We ran r2SCAN with HSE06 band edges on Mg replacing Sc (Mg(Sc)) in delafossite AgScO2 (space group R-3m) (equilibrated with the crystal's decomposition phases) and found that its formation energy at the VBM for charge state 0 is 1.42 eV and its formation energy at the VBM for charge state -1 is 1.49 eV.
We ran r2SCAN with HSE06 band edges on interstitial Mg in Mg4CdS5 (space group I-4m2) (in the growth that favours it most) (remark: further charges may be stable) and found that its defect formation energy E^f for a mid-gap Fermi level is 1.42 eV.